Simulation summary

Task: estimate the r2SCAN+rVV10//rev-vdW-DF2 result for the reaction CH3C(CH2)N* + O* → CH3C(CH)N* + OH* on Co(0001) (remark: not checked against measurements).
Answer: ΔE$_{rxn}$ (species adsorbed separately) 0.27 eV

Task: estimate the RPBE//rev-vdW-DF2 result for the reaction CoH(PF3)4* + H* → Co(PF3)4* + H2* on Si-terminated CoSi2(111) (remark: this method puts whole depositions too far uphill; the surface itself rearranges).
Answer: ΔE$_{rxn}$ (species adsorbed separately) 1.19 eV

Q: What does r2SCAN+rVV10 give for the ligand transfer F* + Hhfac → hfac* + HF, which hands hfac to a top In atom (originally bonded to 6 F) on InF3(01-12) (1.17 nm² cell) (remark: not checked against measurements; the product has a lower form)?
A: The ΔE$_{rxn}$ (separated reactants → separated products) is 0.44 eV and the energy of the desorbed gaseous product relative to its adsorbed state is 1.21 eV.

Q: What does optB88-vdW//rev-vdW-DF2 give for the formation of SiH$_{2}$SiH$_{2}$* and SiH$_{3}$* from SiH$_{3}$SiH$_{2}$SiH$_{2}$* on (021)-oriented C49-TiSi$_{2}$ with silicon termination (axis convention a < c < b) (remark: not checked against measurements)?
A: The ΔE$_{rxn}$ (species adsorbed separately) is -1.28 eV.